Simulation summary

compound  symmetry  case  functional  result
orthorhombic Mo3CoNi2Si3  No. 44  (010) slab, 4.0 Å thick film  DFT-LDA  theoretical band gap 0.00 eV
hexagonal TaCu2  No. 191  (11-20) slab, 10.5 Å thick film  vdW-DF3-opt1  work function 5.22 eV
Sc5TiRu6  Cmmm  neutral Ru-on-Sc antisite (site 3 of 3), 36-atom cell  DFT (r2SCAN)  density of states within about 0.4 eV of the Fermi level 0.667 states/eV per atom
Si4C  C2/m  neutral C vacancy, 30-atom cell  GFN1-xTB (tight binding)  density of states within about 0.4 eV of the Fermi level 0.177 states/eV per atom